1. Hf₄SnS₇Se₃ [P3m1, no. 156], zirconium atom occupying a hafnium lattice site (site 3 of 4), 1 in every 12 substituted: MACE-MPA-0+D3(BJ) (machine-learned potential) substitution energy 0.2 eV
2. BaPdGeSi₂ [I4mm, no. 107], indium atom occupying a germanium lattice site, 1 in every 5 substituted: PBEsol substitution energy 0.4 eV